## a free-standing (-101) film of 8 cation layers cut from monoclinic (P21/c) Hf0.5Zr0.5O2, Hf and Zr in alternate planes, with 2 H2O taken up on each face per 35 Å² cell
r2SCAN on r2SCAN+rVV10 geometries results
remark: not checked against measurements
energy relative to the bulk monoclinic (P21/c) phase and free H2O at 0 K: 31.6 meV per cation

## polar o-phase (Pca21) ZrO2 (110) film with 8 layers of metal ions and vacuum on both sides, polar c axis, coverage of 4 H2O per 37 Å² on each face
PBEsol on r2SCAN+rVV10 geometries results
remark: not checked against measurements
energy relative to the bulk monoclinic (P21/c) phase and free H2O at 0 K: -154.1 meV per cation
energy of the crystal that it was cut from relative to the bulk monoclinic (P21/c) phase: 52.3 meV per cation

## free-standing HfO2 slab (parent phase: tetragonal P42/nmc, orientation: (112), cation layers: 8), Miller indices referred to a 3.6 × 3.6 × 5.2 Å cell, 2 H2O adsorbed per 36 Å² surface cell on each side
LDA on r2SCAN+rVV10 geometries results
remark: not checked against measurements; it may have no barrier to the lower form; only metastable
energy relative to the bulk monoclinic (P21/c) phase and free H2O at 0 K: 153.8 meV per cation